* low-density amorphous InGaZnO4 (5.53 g/cm³), O atom (neighbours Ga at 1.89 Å (which has 4 O), Zn at 1.95 Å (4 O), In at 2.18 Å (5 O), Zn at 2.21 Å (4 O); 2.48 Å from the defect) at an O vacancy holding one H (charge +1; as H on metal; the missing O was bonded to 1 Ga and 2 Zn; nearest metals Zn at 2.1 Å, Ga at 2.2 Å, Zn at 2.5 Å, Zn at 3.3 Å and Ga at 3.8 Å): DFT-r2SCAN (remark: not checked against measurements; a learned potential made the glass; includes a lasting rearrangement of the glass; without the cell's charged background, about 0.2 eV higher per unit of positive charge; with the core hole its sign may differ) initial-state O 1s core-level binding energy shift relative to the O average in the defect-free film 0.76 eV, initial-state oxygen 1s core-electron binding energy minus that of the same atom without the defect 0.88 eV